Simulation summary

MS-B86bl predicts that the (101̄0) surface plane of trigonal CaMgPt₂Al₂ in P3̄m1, trigonal (slab thickness = 7.6 Å) has a calculated band gap of 0.00 eV.
DFT-HSE06 gives Ge_Al (site 2 of 3) in monoclinic In₃Al₃N₅P in Cm, monoclinic (sublattice concentration 1/9) (remark: doubtful: the k-mesh, or the interpolation on it, may be too coarse) a total spin magnetic moment of the cell of 0.000 μB and a highest spin magnetic moment among all atomic sites of 0.000 μB.
DFT-PBEsol gives the (100) surface plane of tetragonal Ca₂CuFeO₃S in P4/nmm, tetragonal (slab thickness = 9.4 Å) a vacuum work function of 3.67 eV.
GAM gives the (100) surface plane of orthorhombic MgNiSn₂ in Cmmm, orthorhombic (slab thickness = 4.6 Å) a vacuum work function of 3.95 eV.
DFT-HSE06 predicts that a thin film exposing the (100) face of MgBiS₂Br (approximately 13 Å thick, indexed in the unit cell of the ordered structure) has a calculated band gap of 2.01 eV.
DFT-r2SCAN predicts that Hg_Au in trigonal La₃AuGa₃Ge₂ in P31m, trigonal (sublattice concentration 1/6) has a substitution energy of 0.97 eV.
HSE06+D3 predicts that a sheet of PtOF2 in Pca21 (1 layer) has an electron effective mass of 1.34 mₑ.
HISS gives the (100) surface of BaAu2GaAl in P4/nmm (6.9 Å film) a calculated band gap of 0.00 eV.
DFT-PBEsol gives the (100) surface plane of orthorhombic CuInS₂ in Pnma, orthorhombic (slab thickness = 12.8 Å) an ionization energy of 5.67 eV. As measured, CuInS2 (I-42d) has an ionisation energy of 5.05 eV.
vdW-DF-C09 predicts that a sheet of PtPdTe3Se (remark: doubtful) has a vacuum work function of 5.41 eV.
DFT-PBEsol predicts that a neutral Al vacancy (next to 11 Al and 1 Ni) in NiAl8 in I4/mmm (27-atom cell, Ni-rich) (remark: doubtful) has a ΔE_f of 0.78 eV.
DFT-HSE06 gives the (101̄0) surface plane of rhombohedral Ti₅Si in R32, rhombohedral (slab thickness = 8.6 Å) a N(E) within ~0.2 eV of E_F of 0.556 states/eV per atom.